Calculated properties

hexagonal Ag₂Al₃Sr (space group P6/mmm, #191), neutral point defect Xeᵢ, 36 atoms per supercell, pure elements as reference; r2SCAN; defect formation enthalpy ΔH_f: 6.09 eV
monoclinic Mo₂Se₆V (space group Cm, #8); r2SCAN+rVV10; net magnetization: 0.09 μB per atom
orthorhombic BaEu₂NiO₅ (space group Immm, #71), (100)-oriented surface, 3.8 Å thick film; HSE06 (remark: doubtful: it includes the strain energy of another functional's geometry); E_surf: 0.96 J/m^2
rhombohedral CuGaSr₂ (space group R3m, #160), (112̄0)-oriented surface, 4.3 Å thick film; WC (remark: doubtful); work function φ: 1.96 eV